Simulation summary

r2SCAN meta-GGA predicts that Zn2BeTe3 (P3m1) has a ΔEf of -0.51 eV per atom.
MACE-MPA-0 (machine-learned potential) predicts that Ga3AlN3As (Pm) has a ΔEf of -0.42 eV per atom.
rMS-RPBEl predicts that Ga2Fe2YC (P4/mmm) has a ΔEf of -0.33 eV per atom.
vdW-DF-cx predicts that Al2CuAgO4 (P-6m2) (remark: doubtful: it includes the strain energy of another functional's geometry) has a ΔEf of -2.18 eV per atom.
GGA-PBEsol gives GaCu2Zr (P63/mmc) a ΔEf of -0.37 eV per atom.
GGA-PBEsol predicts that ordered Sn0.4Si0.4Ge0.2 (R3m) has a ΔEf of 0.12 eV per atom.
SCAN+rVV10 gives ZnHg2MgS4 (R3m) (remark: doubtful: it includes the strain energy of another functional's geometry) a ΔEf of -0.74 eV per atom.
GGA-PBEsol predicts that AlAuYLi (F-43m) has a ΔEf of -0.65 eV per atom.
r2SCAN meta-GGA predicts that Ga2Na2S3Se (C2) has a ΔEf of -1.12 eV per atom.
MACE-MPA-0 (machine-learned potential) predicts that Li5PO (P4/mmm) has a ΔEf of -1.05 eV per atom.
HSE06 hybrid DFT gives GaAlB2N4 (Pm) a ΔEf of -0.94 eV per atom.
r2SCAN+D3(BJ) predicts that Se2Br (C2/m) has a ΔEf of -0.13 eV per atom.
HSE06+D3(BJ) predicts that Ga2TeSH2 (P1) has a ΔEf of -0.37 eV per atom.
GGA-PBEsol predicts that Nb2V2CN3 (Pmm2) has a ΔEf of -1.01 eV per atom.
GGA-PBEsol predicts that IrSbSe (Pmn21) has a ΔEf of -0.44 eV per atom.
HSE06 hybrid DFT gives Mo3W5 (C2) (remark: doubtful: it includes the strain energy of another functional's geometry) a ΔEf of 0.00 eV per atom.
PET-OMat-S (machine-learned potential) predicts that SnAl3Ru4 (Pmmm) has a ΔEf of -0.47 eV per atom.
HSE06 hybrid DFT predicts that Cu2IrTi (P4/mmm) (remark: doubtful: it includes the strain energy of another functional's geometry) has a ΔEf of -0.30 eV per atom.
mBEEF gives Ba4MgSe5 (R-3m) a ΔEf of -2.05 eV per atom.
vdW-DF3-opt2 gives ScLaAs (P4/nmm) a ΔEf of -1.06 eV per atom.
MACE-MPA-0 (machine-learned potential) predicts that Ru2YAsSi (I4mm) has a ΔEf of -0.83 eV per atom.
HSE06 hybrid DFT predicts that NaAgTe (P63/mmc) has a ΔEf of -0.65 eV per atom.
rev-vdW-DF2 predicts that IrB (P63/mmc) has a ΔEf of -0.16 eV per atom.
MACE-MPA-0 (machine-learned potential) predicts that Li2GeMoN4 (I-4) has a ΔEf of -0.46 eV per atom.